Relaxed structures from a DFT study of the Sb vacancy at the Sb core of the 30° Shockley partial in AlSb (F-43m)

They can include metastable forms and reference structures, such as a clean host or a free molecule. Learned potentials proposed many of the starting structures, and made any amorphous part.

The defect in the dipole's cell (Al288Sb287, charge -3), relaxed in r2SCAN:
575
Lattice="23.3494 -21.4254 1.0394 22.1577 21.4254 -0.9375 0 0 17.4789" pbc="T T T"
Sb 13.608 10.217 -0.401
Al 16.144 11.11 -0.263
Al 31.302 11.223 -0.313
Sb 18.719 6.669 -0.216
Sb 26.316 6.684 -0.177
Al 21.246 7.558 -0.176
Al 28.828 7.591 -0.233
Sb 21.23 10.234 -0.189
Sb 28.805 10.266 -0.232
Al 23.756 11.131 -0.179
Sb 16.18 13.798 -0.233
Al 18.72 14.69 -0.152
Al 26.292 14.712 -0.163
Al 18.765 3.993 -0.142
Al 26.382 4.009 -0.12
Sb 23.769 13.804 -0.137
Sb 18.793 17.368 -0.058
Sb 26.343 17.376 -0.075
Al 16.526 0.421 0.046
Al 23.994 0.434 0.035
Al 21.337 18.275 -0.027
Al 14.064 -3.159 0.247
Al 29.27 -3.12 0.25
Sb 31.913 -7.578 0.42
Sb 34.464 -3.915 0.416
Al 34.444 -6.625 0.523
Al 11.654 -6.591 0.553
Sb 9.155 -7.548 0.675
Sb 11.58 -3.947 0.736
Al 6.711 -3.135 0.826
Al 37.025 -3.066 0.913
Sb 6.889 -0.47 1.024
Al 4.414 0.431 1.096
Sb 44.897 -0.468 1.175
Al 42.403 0.444 1.238
Sb 4.645 3.107 1.341
Sb 37.191 -0.402 1.371
Al 7.247 3.881 1.471
Sb 7.263 6.596 1.526
Al 37.575 4.099 1.618
Sb 37.613 6.763 1.658
Al 9.801 7.496 1.693
Sb 12.293 2.707 1.787
Sb 35.068 3.272 1.811
Al 32.584 7.659 1.809
Sb 32.567 10.319 1.837
Al 12.34 11.146 1.756
Al 12.185 -0.192 1.926
Al 14.804 3.807 1.927
Sb 14.85 6.542 1.854
Sb 30.096 6.7 1.941
Sb 17.403 10.191 1.931
Al 30.157 4.022 2.004
Sb 22.53 6.677 2.014
Al 17.384 7.493 1.95
Al 25.051 7.579 2.007
Sb 25.035 10.256 1.999
Al 19.938 11.101 1.992
Al 27.554 11.181 1.958
Sb 19.969 13.785 2.034
Sb 27.579 13.858 1.998
Sb 32.742 -0.45 2.119
Sb 20.069 3.11 2.058
Sb 27.654 3.115 2.067
Al 22.588 4.001 2.075
Al 22.502 14.688 2.055
Al 25.101 18.27 2.13
Sb 25.304 -0.459 2.213
Al 20.214 0.438 2.236
Al 27.811 0.44 2.177
Sb 22.565 17.366 2.151
Sb 17.714 -0.45 2.29
Sb 20.402 -18.299 2.399
Al 22.929 -17.402 2.365
Sb 22.996 -14.723 2.445
Al 22.988 -6.69 2.445
Sb 22.928 -4.016 2.368
Al 17.838 -3.122 2.393
Al 25.448 -3.132 2.375
Al 17.971 -13.795 2.507
Al 25.53 -13.839 2.457
Sb 25.551 -11.158 2.483
Sb 17.974 -11.126 2.531
Al 28.088 -10.282 2.533
Al 20.492 -10.244 2.483
Sb 20.468 -7.573 2.46
Sb 28.077 -7.598 2.499
Al 15.401 -6.649 2.544
Sb 15.334 -3.988 2.477
Sb 30.566 -4.018 2.477
Al 33.091 -3.078 2.531
Al 30.608 -6.699 2.579
Al 35.053 0.73 2.618
Sb 33.167 -11.218 2.685
Al 12.921 -10.201 2.678
Sb 35.714 -7.573 2.739
Sb 12.892 -7.537 2.705
Al 10.436 -2.045 2.817
Al 7.923 -6.556 2.855
Sb 8.102 -3.884 2.938
Al 38.262 -6.711 2.979
Sb 38.323 -4.028 3.072
Al 40.888 -3.147 3.174
Sb 3.097 -0.473 3.241
Al 8.504 -0.07 3.244
Al 0.609 0.443 3.299
Sb 41.146 -0.475 3.404
Al 38.652 0.406 3.507
Sb 8.541 2.797 3.603
Sb 38.797 3.111 3.752
Al 11.05 3.782 3.881
Sb 11.074 6.521 3.889
Al 36.359 7.651 3.861
Al 33.865 4.2 4.006
Sb 33.825 6.84 3.997
Al 13.589 7.494 4.006
Sb 13.604 10.205 3.96
Al 31.312 11.206 4.036
Sb 16.22 3.073 4.146
Sb 18.706 6.653 4.148
Al 28.834 7.597 4.129
Sb 28.806 10.27 4.129
Al 16.138 11.11 4.102
Sb 16.168 13.801 4.138
Sb 31.425 3.118 4.175
Al 18.748 3.974 4.214
Al 26.383 4.008 4.245
Sb 26.322 6.684 4.187
Al 21.235 7.548 4.188
Sb 21.224 10.225 4.176
Al 23.751 11.124 4.184
Sb 23.765 13.797 4.227
Al 18.708 14.689 4.22
Al 26.29 14.703 4.193
Al 31.521 0.419 4.327
Sb 23.874 3.11 4.267
Sb 18.77 17.369 4.324
Sb 26.339 17.368 4.292
Al 21.312 18.274 4.346
Sb 13.78 -0.458 4.378
Sb 21.534 -0.455 4.404
Sb 29.023 -0.46 4.406
Al 16.308 0.406 4.424
Al 24.034 0.437 4.389
Sb 24.172 -18.301 4.544
Al 21.649 -3.127 4.542
Al 19.146 -17.399 4.6
Al 26.721 -17.412 4.556
Sb 26.789 -14.729 4.643
Al 21.735 -13.827 4.636
Sb 24.26 -7.586 4.638
Al 19.201 -6.684 4.646
Sb 19.142 -4.015 4.569
Sb 26.733 -4.03 4.583
Al 29.256 -3.125 4.625
Sb 19.212 -14.718 4.674
Al 29.342 -13.868 4.712
Sb 29.366 -11.174 4.729
Sb 21.751 -11.148 4.664
Al 24.278 -10.264 4.662
Al 16.714 -10.232 4.724
Sb 16.688 -7.568 4.703
Al 26.79 -6.707 4.667
Al 14.061 -3.079 4.683
Sb 14.201 -11.116 4.821
Al 31.905 -10.279 4.842
Sb 31.918 -7.576 4.787
Al 11.581 -6.501 4.829
Sb 34.482 -3.914 4.779
Sb 11.496 -3.781 4.797
Al 34.45 -6.625 4.887
Sb 9.13 -7.553 5.006
Al 6.711 -3.157 5.121
Al 35.112 0.73 5.234
Al 37.065 -3.1 5.26
Sb 6.843 -0.483 5.343
Al 4.376 0.444 5.429
Sb 44.825 -0.466 5.566
Al 42.329 0.444 5.642
Sb 37.423 -0.469 5.718
Sb 4.639 3.115 5.692
Al 7.242 3.899 5.705
Sb 7.257 6.609 5.846
Al 37.6 4.101 5.955
Sb 37.621 6.764 6.022
Al 9.801 7.487 6.032
Sb 35.111 3.248 6.134
Al 12.34 11.144 6.118
Sb 12.388 3.005 6.187
Sb 14.889 6.635 6.228
Al 32.578 7.664 6.207
Sb 32.562 10.322 6.212
Al 14.921 3.941 6.305
Al 30.147 4.024 6.34
Sb 30.089 6.701 6.307
Al 17.422 7.537 6.319
Sb 17.42 10.221 6.297
Al 27.532 11.127 6.328
Sb 20.067 3.104 6.416
Sb 27.645 3.114 6.435
Al 22.587 3.992 6.44
Sb 22.522 6.667 6.378
Al 25.043 7.559 6.371
Sb 25.012 10.231 6.366
Al 19.954 11.114 6.359
Sb 19.978 13.793 6.399
Sb 27.522 13.792 6.37
Al 22.509 14.692 6.42
Sb 32.959 -0.389 6.471
Sb 22.563 17.368 6.513
Al 25.092 18.28 6.486
Sb 17.742 -0.464 6.558
Sb 25.277 -0.464 6.601
Al 20.238 0.433 6.559
Al 27.773 0.439 6.577
Al 22.912 -17.399 6.735
Sb 22.927 -4.02 6.741
Al 17.867 -3.129 6.747
Al 25.445 -3.135 6.747
Al 12.678 0.362 6.692
Sb 20.382 -18.299 6.773
Sb 22.988 -14.72 6.814
Al 25.523 -13.831 6.823
Sb 20.469 -7.576 6.833
Al 22.988 -6.693 6.817
Sb 15.373 -4.037 6.814
Sb 30.591 -3.995 6.84
Al 17.977 -13.794 6.872
Sb 17.975 -11.126 6.9
Sb 25.55 -11.15 6.851
Al 28.089 -10.273 6.899
Al 20.494 -10.247 6.854
Sb 28.085 -7.587 6.866
Al 15.414 -6.696 6.892
Al 30.62 -6.683 6.943
Al 33.121 -3.042 6.886
Sb 33.168 -11.225 7.044
Al 12.919 -10.212 6.994
Sb 12.885 -7.544 6.955
Sb 35.709 -7.574 7.108
Al 7.877 -6.733 7.229
Al 10.398 -3.262 7.182
Sb 7.872 -4.086 7.317
Al 38.254 -6.708 7.358
Sb 38.302 -4.021 7.469
Al 40.864 -3.136 7.557
Sb 3.075 -0.461 7.583
Al 7.97 0.446 7.588
Al 0.597 0.451 7.649
Sb 10.367 -0.654 7.799
Sb 41.05 -0.456 7.825
Al 38.548 0.484 7.965
Sb 8.458 3.083 7.972
Sb 38.776 3.162 8.138
Al 36.355 7.653 8.223
Al 11.059 3.884 8.299
Al 33.864 4.078 8.349
Sb 11.063 6.595 8.273
Sb 13.608 10.232 8.332
Sb 33.848 6.75 8.354
Al 13.598 7.53 8.385
Al 31.296 11.164 8.416
Sb 16.271 3.097 8.523
Sb 31.389 3.144 8.533
Sb 18.726 6.673 8.519
Al 28.823 7.568 8.503
Sb 21.228 10.234 8.548
Sb 28.792 10.237 8.503
Al 16.149 11.118 8.472
Sb 16.18 13.804 8.504
Al 31.607 0.479 8.615
Sb 23.868 3.104 8.638
Al 18.789 3.996 8.587
Al 26.38 4 8.617
Sb 26.309 6.673 8.559
Al 21.252 7.558 8.559
Al 23.754 11.125 8.557
Sb 23.758 13.799 8.6
Al 18.72 14.692 8.586
Al 26.28 14.695 8.569
Sb 29.101 -0.45 8.742
Sb 18.785 17.371 8.683
Sb 26.304 17.367 8.659
Al 21.326 18.277 8.715
Sb 14.107 -0.503 8.808
Sb 21.496 -0.458 8.776
Al 16.562 0.434 8.759
Al 24.001 0.43 8.768
Sb 24.171 -18.295 8.906
Al 26.718 -17.401 8.913
Sb 19.137 -4.018 8.942
Sb 26.744 -4.021 8.95
Al 21.646 -3.129 8.913
Al 19.142 -17.391 8.977
Sb 19.209 -14.712 9.046
Sb 26.787 -14.722 9.006
Al 21.733 -13.824 9.008
Sb 21.754 -11.147 9.035
Al 24.281 -10.261 9.033
Sb 24.267 -7.583 9.008
Al 19.192 -6.689 9.015
Al 26.797 -6.7 9.035
Al 14.145 -3.178 9.019
Al 29.271 -3.12 8.988
Al 29.343 -13.876 9.06
Sb 29.366 -11.18 9.09
Al 16.705 -10.246 9.095
Sb 16.677 -7.581 9.076
Sb 14.176 -11.099 9.181
Al 31.904 -10.282 9.203
Sb 31.914 -7.578 9.154
Al 11.69 -6.837 9.236
Sb 34.464 -3.914 9.153
Al 34.444 -6.624 9.257
Sb 11.706 -4.215 9.26
Sb 9.139 -7.614 9.39
Al 6.66 -3.154 9.522
Al 37.025 -3.064 9.652
Sb 6.698 -0.466 9.73
Al 4.25 0.471 9.814
Sb 44.868 -0.466 9.933
Al 42.38 0.447 9.987
Sb 37.193 -0.4 10.112
Sb 4.609 3.134 10.07
Al 7.189 3.989 10.147
Sb 7.24 6.675 10.239
Al 37.571 4.106 10.359
Sb 37.606 6.773 10.4
Al 9.795 7.528 10.426
Sb 12.441 3.063 10.545
Al 32.583 7.641 10.549
Al 12.344 11.159 10.494
Sb 35.066 3.275 10.552
Sb 14.91 6.67 10.597
Sb 32.567 10.298 10.578
Sb 10.436 -0.658 10.735
Al 14.967 3.986 10.675
Al 30.155 4.014 10.744
Sb 30.092 6.69 10.681
Al 17.443 7.558 10.691
Al 25.046 7.563 10.746
Sb 17.429 10.24 10.671
Sb 25.017 10.235 10.739
Al 19.962 11.126 10.732
Al 27.536 11.13 10.698
Sb 27.531 13.797 10.737
Sb 20.078 3.11 10.796
Sb 27.65 3.11 10.807
Al 22.595 3.997 10.813
Sb 22.527 6.671 10.753
Sb 19.98 13.805 10.774
Al 22.511 14.698 10.797
Sb 32.743 -0.449 10.859
Al 12.838 0.43 10.931
Al 27.812 0.436 10.917
Sb 22.564 17.374 10.892
Al 25.095 18.28 10.875
Sb 17.753 -0.457 10.997
Sb 25.304 -0.462 10.952
Al 20.248 0.439 10.962
Sb 20.392 -18.296 11.139
Al 22.918 -17.395 11.104
Sb 22.932 -4.02 11.108
Al 17.881 -3.13 11.13
Al 25.452 -3.135 11.116
Sb 22.991 -14.717 11.185
Al 17.97 -13.8 11.247
Al 25.525 -13.832 11.196
Sb 25.549 -11.153 11.222
Al 20.492 -10.25 11.223
Sb 20.469 -7.578 11.2
Sb 28.077 -7.596 11.235
Al 22.99 -6.694 11.185
Sb 15.387 -4.038 11.217
Sb 30.566 -4.018 11.216
Sb 17.973 -11.133 11.27
Al 28.087 -10.279 11.265
Al 15.424 -6.705 11.277
Al 30.61 -6.7 11.315
Al 33.091 -3.077 11.27
Sb 33.166 -11.194 11.421
Al 12.935 -10.261 11.417
Al 10.417 -3.265 11.384
Al 35.054 0.732 11.36
Sb 12.919 -7.607 11.451
Sb 35.715 -7.563 11.477
Al 7.889 -6.736 11.596
Al 38.264 -6.705 11.719
Sb 7.896 -4.079 11.663
Sb 38.323 -4.023 11.813
Al 8.17 0.439 11.795
Al 40.887 -3.143 11.918
Sb 3.07 -0.463 12.006
Al 0.584 0.451 12.056
Sb 41.143 -0.471 12.158
Al 38.649 0.41 12.254
Sb 8.509 3.075 12.319
Sb 38.794 3.116 12.493
Sb 11.076 6.606 12.64
Al 36.357 7.654 12.614
Al 11.097 3.897 12.68
Al 33.864 4.2 12.75
Sb 33.823 6.84 12.745
Sb 13.613 10.24 12.705
Al 13.609 7.539 12.761
Al 16.15 11.131 12.846
Al 31.314 11.173 12.786
Sb 16.262 3.107 12.902
Sb 31.423 3.117 12.917
Sb 18.726 6.673 12.892
Sb 26.319 6.679 12.93
Al 21.253 7.56 12.932
Al 28.832 7.586 12.872
Sb 21.234 10.237 12.919
Sb 28.802 10.256 12.874
Al 23.76 11.132 12.929
Sb 16.175 13.818 12.88
Al 26.302 14.708 12.944
Sb 23.872 3.108 13.011
Al 18.788 3.995 12.963
Al 26.382 4.004 12.987
Sb 23.776 13.808 12.97
Al 18.717 14.698 12.963
Sb 26.359 17.382 13.026
Sb 21.538 -0.456 13.146
Sb 29.021 -0.461 13.148
Al 16.439 0.438 13.15
Al 24.038 0.436 13.129
Al 31.519 0.419 13.068
Sb 18.777 17.377 13.066
Al 21.32 18.28 13.094
Sb 13.94 -0.476 13.197
Sb 24.161 -18.294 13.283
Al 19.144 -17.396 13.345
Al 26.706 -17.4 13.303
Sb 19.151 -4.02 13.318
Sb 26.733 -4.033 13.326
Al 21.657 -3.129 13.284
Sb 19.211 -14.716 13.418
Sb 26.783 -14.719 13.385
Al 21.734 -13.826 13.38
Sb 21.751 -11.148 13.407
Al 24.279 -10.264 13.406
Sb 24.26 -7.587 13.381
Al 19.204 -6.69 13.388
Al 26.792 -6.711 13.41
Al 14.1 -3.145 13.386
Al 29.257 -3.127 13.366
Al 29.328 -13.841 13.456
Sb 29.362 -11.154 13.469
Al 16.715 -10.247 13.468
Sb 16.695 -7.587 13.452
Sb 31.918 -7.57 13.528
Sb 34.482 -3.911 13.52
Sb 14.196 -11.114 13.593
Al 31.906 -10.271 13.587
Al 11.639 -6.647 13.626
Al 34.452 -6.622 13.629
Sb 11.589 -3.967 13.663
Sb 9.143 -7.592 13.767
Al 6.736 -3.148 13.91
Al 37.065 -3.098 14.002
Sb 6.976 -0.472 14.031
Al 35.11 0.731 13.976
Al 4.459 0.436 14.14
Sb 44.837 -0.463 14.332
Al 42.337 0.446 14.396
Sb 4.639 3.116 14.426
Sb 37.42 -0.468 14.462
Al 7.203 3.977 14.506
Sb 7.252 6.665 14.597
Al 37.6 4.102 14.7
Sb 37.621 6.766 14.772
Al 9.805 7.512 14.807
Sb 12.412 3.045 14.929
Sb 35.111 3.249 14.877
Al 12.343 11.153 14.87
Sb 14.902 6.657 14.974
Al 32.578 7.67 14.957
Sb 17.429 10.235 15.039
Sb 32.563 10.328 14.973
Al 14.937 3.967 15.055
Al 30.146 4.027 15.083
Sb 22.528 6.673 15.124
Sb 30.089 6.705 15.054
Al 17.433 7.552 15.062
Al 25.048 7.568 15.115
Sb 25.022 10.241 15.11
Al 19.962 11.124 15.101
Al 27.541 11.145 15.072
Sb 19.988 13.802 15.14
Sb 27.545 13.813 15.116
Sb 32.957 -0.389 15.212
Sb 20.072 3.109 15.172
Sb 27.645 3.115 15.178
Al 22.591 3.998 15.187
Al 22.52 14.701 15.164
Al 25.125 18.288 15.238
Sb 17.756 -0.46 15.327
Sb 25.272 -0.463 15.346
Al 20.248 0.437 15.306
Al 27.769 0.439 15.319
Sb 22.588 17.377 15.252
Al 12.664 0.392 15.384
Sb 20.386 -18.297 15.516
Al 22.918 -17.399 15.485
Sb 22.925 -4.018 15.487
Al 17.862 -3.13 15.488
Al 25.444 -3.135 15.49
Sb 22.991 -14.72 15.559
Al 17.976 -13.791 15.618
Al 25.526 -13.833 15.576
Sb 25.552 -11.152 15.596
Al 20.493 -10.245 15.597
Sb 20.467 -7.573 15.58
Sb 28.087 -7.591 15.612
Al 15.415 -6.698 15.633
Al 22.987 -6.692 15.56
Sb 15.372 -4.044 15.562
Sb 30.591 -3.996 15.582
Al 33.121 -3.043 15.628
Sb 17.974 -11.123 15.651
Al 28.092 -10.278 15.653
Al 30.62 -6.684 15.687
Sb 33.17 -11.206 15.795
Al 12.918 -10.196 15.78
Sb 12.888 -7.528 15.808
Sb 35.711 -7.567 15.853
Al 7.903 -6.695 15.981
Al 10.447 -3.116 15.991
Al 38.257 -6.704 16.103
Sb 7.933 -4.046 16.075
Sb 38.305 -4.019 16.211
Al 40.867 -3.136 16.299
Sb 3.182 -0.458 16.328
Al 8.141 0.427 16.318
Al 0.676 0.443 16.387
Sb 10.532 -0.541 16.584
Sb 41.051 -0.457 16.569
Al 38.549 0.482 16.707
Sb 8.458 3.083 16.696
Sb 38.781 3.159 16.878
Sb 11.065 6.559 17.019
Al 36.355 7.658 16.974
Al 11.056 3.83 17.084
Al 33.864 4.081 17.091
Sb 33.849 6.753 17.1
Al 13.587 7.51 17.138
Sb 16.25 3.083 17.273
Sb 31.39 3.145 17.275
Al 31.605 0.48 17.355
Sb 23.871 3.109 17.383
Sb 14.086 -0.5 17.505
Sb 21.486 -0.452 17.532
Sb 29.1 -0.45 17.482
Sb 24.19 -18.3 17.649
Al 19.146 -17.391 17.72
Al 26.741 -17.418 17.674
Sb 24.267 -7.583 17.749
Sb 19.124 -4.008 17.692
Sb 26.744 -4.021 17.692
Al 21.635 -3.124 17.656
Sb 19.212 -14.712 17.789
Sb 26.797 -14.736 17.753
Al 29.354 -13.892 17.844
Al 21.735 -13.824 17.751
Sb 29.37 -11.192 17.847
Sb 21.755 -11.146 17.776
Al 24.282 -10.26 17.776
Al 16.702 -10.228 17.842
Sb 16.669 -7.562 17.831
Al 19.185 -6.68 17.759
Al 26.797 -6.7 17.778
Sb 14.179 -11.096 17.948
Al 31.904 -10.282 17.957
